First-principles data

* monoclinic Mg$_3$Ag$_6$Ga$_2$ (space group C2/m, No. 12): r2SCAN meta-GGA volume-specific absorption cross-section σ$_{abs}$/V of a small sphere in H₂O (400–700 nm) 12 μm²/μm³, volume-specific absorption cross-section σ$_{abs}$/V of a small sphere in H₂O (700–1350 nm) 3.2 μm²/μm³
* monoclinic Tl$_2$SrUSe$_4$ (space group P2/m, No. 10): r2SCAN+rVV10 m$_e$* 2.50 m0
* rhombohedral CsRbV$_2$Br$_8$ (space group R$\bar{3}$, No. 148): r2SCAN+U+rVV10 ΔE$_f$ -1.3 eV atom⁻¹
* hexagonal Zr$_3$RhIrAuZn$_3$ (space group P$\bar{6}$, No. 174): r2SCAN meta-GGA (remark: metallic, and in good metals electrons carry most of the heat) Pugh's ratio B/G 2.80, longitudinal wave speed c$_L$ 4.65 km s⁻¹, shear sound velocity 2.29 km s⁻¹, average speed of sound 2.57 km s⁻¹, Debye temperature 296 K, κ$_L$,min 0.77 W/m-K
* triclinic C$_{15}$H$_9$BrMnN$_3$O$_3$ (space group P$\bar{1}$, No. 2): r2SCAN+rVV10 electric field gradient V$_{zz}$ at Mn 4.28 ×10²¹ V/m², η$_Q$(Mn) 0.49, size of the Mn NMR quadrupolar coupling C$_Q$ 34.1 MHz, highest zero-field quadrupole resonance frequency of the Mn nuclei 9.82 MHz, electric field gradient V$_{zz}$ at Br 26.4 ×10²¹ V/m², η$_Q$(Br) 0.11
* monoclinic Hf$_2$SbSe$_6$ (space group C2/m, No. 12): r2SCAN+rVV10 DOS at E$_F$ with SOC 0.22 per eV per atom
* monoclinic BaSr$_2$Zn$_2$ (space group C2/m, No. 12): r2SCAN meta-GGA closest Zn–Zn contact distance 2.55 Å, first-neighbor distance r(Sr–Zn) 3.24 Å, first-neighbor distance r(Ba–Zn) 3.81 Å
* orthorhombic thallium(III) arsenate (space group Cmcm, No. 63): HSE06 hybrid DFT calculated band gap 2.1 eV
* orthorhombic Hf$_2$ZrCo$_3$ (space group Cmmm, No. 65): r2SCAN meta-GGA volume-specific absorption cross-section σ$_{abs}$/V of a small sphere in H₂O (400–700 nm) 10 μm²/μm³, volume-specific absorption cross-section σ$_{abs}$/V of a small sphere in H₂O (700–1350 nm) 7.8 μm²/μm³
* trigonal AcRhSbO$_6$ (space group P$\bar{3}$1c, No. 163): r2SCAN meta-GGA net magnetization 0.1 μB per atom
* CdHfSiO5 (space group C2/c): r2SCAN meta-GGA per-atom electron population of the occupied Cd(4d) states 9.9, band center ε_4d − E$_{VBM}$ of occupied Cd states -6.35 eV, per-atom electron population of the occupied Hf(5d) states 1.7, band center ε_5d − E$_{VBM}$ of occupied Hf states -3.16 eV, per-atom electron population of the occupied Si(3p) states 0.9, band center ε_3p − E$_{VBM}$ of occupied Si states -3.86 eV
* tetragonal LaNi$_2$Al$_2$ (space group P4/nmm, No. 129): r2SCAN meta-GGA Drude plasma energy ħΩ_p 3.88 eV, root-mean-square Fermi velocity 3.81 ×10⁵ m/s, product of electrical resistivity ρ and carrier mean free path λ 13.2 ×10⁻¹⁶ Ω m², minimum unscreened plasma frequency 2.53 eV, highest plasma frequency ω$_p$ in any direction 4.40 eV, ρλ product along the best axis 10.3 ×10⁻¹⁶ Ω m²
* Y2HfZn6 (space group P6/mmm): r2SCAN meta-GGA Re ε$_r$ at 633 nm wavelength -6.6, imaginary relative permittivity (2nk) at 633 nm 13
* triclinic WRh$_4$Pt$_4$ (space group P1, No. 1): r2SCAN meta-GGA volume 15 Å³ per atom
* monoclinic CsNaMnCl$_4$ (space group P2$_1$/m, No. 11): r2SCAN+U+rVV10 density-of-states mass of conduction electrons 0.54 m0, 300 K effective density of conduction-band states N$_C$ 1e+19 per cm³, energy separation to the next conduction band of the same spin 0.19 eV, hole effective mass 2.5 m0, hole density-of-states effective mass 7.8 m0, effective density of states in the valence band at room temperature 5.5e+20 per cm³
* monoclinic K$_3$Nd$_2$AcTe$_6$ (space group C2/m, No. 12): r2SCAN+rVV10 effective electron mass in the b direction 0.43 m0, m$_e$* at 5° from a 0.45 m0, m$_e$* at 5° from the ab-plane normal 0.69 m0